Simulation summary

| crystal | system | method | greatest force pulling the MgF back [eV/Å] | rise of the MgF at the greatest force [Å] | angle of its flight from the normal (as the MgF comes clear) [degrees] | kinetic energy of its lateral motion (as the MgF comes clear) [eV] | kinetic energy of its rotation and vibration (as the MgF comes clear) [eV] | kinetic energy of the slab (as the MgF comes clear) [eV] |
|---|---|---|---|---|---|---|---|---|
| initially bare MgO(100), then modified (O replaced by 2 F: 11.4 per nm²) | recoil ejection of MgF from the surface, kick along the outward normal to the group MgF as a whole with ligands that it shared with its neighbours, which has 4 Mg-F and 1 F-Mg bonds to the surface and whose Mg lies 0.45 Å below the highest atom, 1.41 nm² cell at 0 K, one trajectory after a recoil of 13.8 eV | r2SCAN molecular dynamics | 3.89 | 1.59 | 31 | 0.48 | 1.19 | 1.00 |